orthorhombic Ir2CuAl8 (space group Immm, #71) by r²SCAN → plasma energy 3.31 eV, √⟨v_F²⟩ 5.92 ×10⁵ m/s, ρλ 28.7 ×10⁻¹⁶ Ω m², minimum plasma energy ħω_p 2.55 eV, maximum plasma energy ħω_p 4.43 eV, resistivity–mean free path product along the best axis 17.0 ×10⁻¹⁶ Ω m²
trigonal Ca3Rh2Pd2As4 (space group P-3m1, #164) by r²SCAN → plasma energy 4.63 eV, √⟨v_F²⟩ 5.79 ×10⁵ m/s, ρλ 15.7 ×10⁻¹⁶ Ω m², minimum plasma energy ħω_p 0.63 eV, maximum plasma energy ħω_p 5.66 eV, resistivity–mean free path product along the best axis 10.7 ×10⁻¹⁶ Ω m²
cubic IrInSb (space group F-43m, #216) by r²SCAN → plasma energy 5.66 eV, √⟨v_F²⟩ 7.89 ×10⁵ m/s, ρλ 12.4 ×10⁻¹⁶ Ω m²
tetragonal BaCa4Mg5 (space group P4/mmm, #123) by r²SCAN → plasma energy 4.23 eV, √⟨v_F²⟩ 5.34 ×10⁵ m/s, ρλ 16.4 ×10⁻¹⁶ Ω m², minimum plasma energy ħω_p 3.62 eV, maximum plasma energy ħω_p 4.51 eV, resistivity–mean free path product along the best axis 14.6 ×10⁻¹⁶ Ω m²
tetragonal La5Sn2OSe (space group P4/mmm, #123) by r2SCAN+rVV10 → plasma energy 2.29 eV, √⟨v_F²⟩ 3.11 ×10⁵ m/s, ρλ 32.1 ×10⁻¹⁶ Ω m², minimum plasma energy ħω_p 1.48 eV, maximum plasma energy ħω_p 2.60 eV, resistivity–mean free path product along the best axis 26.7 ×10⁻¹⁶ Ω m²
monoclinic Sc5Ni (space group C2/m, #12) by r²SCAN → plasma energy 2.64 eV, √⟨v_F²⟩ 2.65 ×10⁵ m/s, ρλ 20.4 ×10⁻¹⁶ Ω m², minimum plasma energy ħω_p 2.13 eV, maximum plasma energy ħω_p 3.11 eV, resistivity–mean free path product along the best axis 15.1 ×10⁻¹⁶ Ω m²
tetragonal NpNiSi3 (space group I4mm, #107) by r²SCAN → plasma energy 3.99 eV, √⟨v_F²⟩ 5.61 ×10⁵ m/s, ρλ 19.6 ×10⁻¹⁶ Ω m², minimum plasma energy ħω_p 2.46 eV, maximum plasma energy ħω_p 4.56 eV, resistivity–mean free path product along the best axis 15.9 ×10⁻¹⁶ Ω m²
orthorhombic AgZn2Al (space group Pmm2, #25) by r²SCAN → plasma energy 7.16 eV, √⟨v_F²⟩ 11.0 ×10⁵ m/s, ρλ 11.1 ×10⁻¹⁶ Ω m², minimum plasma energy ħω_p 6.63 eV, maximum plasma energy ħω_p 7.89 eV, resistivity–mean free path product along the best axis 9.56 ×10⁻¹⁶ Ω m²
orthorhombic Ba4AuS3 (space group Pmmm, #47) by r2SCAN+rVV10 → plasma energy 2.05 eV, √⟨v_F²⟩ 3.30 ×10⁵ m/s, ρλ 41.4 ×10⁻¹⁶ Ω m², minimum plasma energy ħω_p 1.67 eV, maximum plasma energy ħω_p 2.25 eV, resistivity–mean free path product along the best axis 33.8 ×10⁻¹⁶ Ω m²
BaIn2Ge2 (space group P-3m1) by r²SCAN → plasma energy 1.65 eV, √⟨v_F²⟩ 5.97 ×10⁵ m/s, ρλ 116 ×10⁻¹⁶ Ω m², minimum plasma energy ħω_p 1.13 eV, maximum plasma energy ħω_p 1.85 eV, resistivity–mean free path product along the best axis 98.3 ×10⁻¹⁶ Ω m²
monoclinic Mg3In8 (space group C2/m, #12) by r²SCAN → plasma energy 7.52 eV, √⟨v_F²⟩ 11.8 ×10⁵ m/s, ρλ 10.8 ×10⁻¹⁶ Ω m², minimum plasma energy ħω_p 7.29 eV, maximum plasma energy ħω_p 7.65 eV, resistivity–mean free path product along the best axis 10.1 ×10⁻¹⁶ Ω m²
SrPdIn3 (space group I4mm) by r²SCAN → plasma energy 5.61 eV, √⟨v_F²⟩ 8.47 ×10⁵ m/s, ρλ 13.6 ×10⁻¹⁶ Ω m², minimum plasma energy ħω_p 5.37 eV, maximum plasma energy ħω_p 5.73 eV, resistivity–mean free path product along the best axis 12.6 ×10⁻¹⁶ Ω m²